According to rev-vdW-DF2//r2SCAN+rVV10, InMe3 adsorbed on AlN(0001), with OH on three in four of the top Al atoms and H2O on the rest (coverage 1.00 per nm², intact) (remark: not checked against measurements; the slab has an unscreened polarization field; the surface is metastable, as it has a lower form; a bond of the surface opens) has an adsorption energy, negative when adsorption is favourable of -0.78 eV.
According to RPBE//rev-vdW-DF2, F-precovered Mo(110) (10.7 F per nm²) with adsorbed (CH3)3CNH2 (1.12 nm² cell) (remark: the same calculation in rev-vdW-DF2 missed its lab check on clean surfaces; the layer rearranges into a higher form than its reference, and a lower one may exist; the layer has a lower arrangement that the search missed) has a surface binding energy of the adsorbate, Eb (negative if bound) of -0.59 eV and a ΔE_ads relative to the clean surface (positive = weaker adsorption) of -0.23 eV.